First-principles data

- CuZnAuF6 (C2/c, #15): DFT-r2SCAN mean Bader charge (Cu) 1.40 e, mean Bader charge (Zn) 1.53 e, mean Bader charge (Au) 1.24 e, mean Bader charge (F) -0.70 e
- Na2PtCl6 (P2_1/c, #14): DFT-r2SCAN energy of formation -1.33 eV/atom; vs expt.: Na2PtCl6 (phase not stated): formation enthalpy -273.6 kcal/mol (298 K)